- hydrogenated amorphous silicon carbonitride (SiCN:H) with 39% H (modelled as Si36N22C28H54), reaction Si-C + H2S → Si-SH + H-C of one molecule with one Si-C bond, at one 1.9 Å bond picked as typical, with the attacked Si bonded to 1 N and 3 C, and the leaving C to 1 H and 3 Si at angles of 104°, 110° and 121° to the bond: PBE0-D3(BJ) on r2SCAN+rVV10 geometries (remark: barely checked against measurements; the glass is a bond-switching model; probably about 0.2 eV too low, to judge by coupled cluster on molecules) E(TS) − E(free molecule) − E(empty glass) 2.75 eV, E<sub>TS</sub> − E(lowest state of the molecule beside the bond) 2.01 eV
- clean W(110) surface, reaction Hf(MeCp)2Me(OMe) → C14H19HfO* + H* (by C-H scission; Hf(MeCp)2Me(OMe) = methoxo(methyl)bis(methylcyclopentadienyl)hafnium), 1.13 nm² supercell: optB88-vdW//r2SCAN+rVV10 (remark: r2SCAN+rVV10 missed its lab check on barriers; crowded by its periodic images) transition-state energy referenced to the reactants at infinite separation -2.24 eV